DFT results

monoclinic C$_{13}$H$_{14}$FNO$_7$S (space group P2$_1$) by r2SCAN+rVV10 → average electron effective mass 11.00 m_e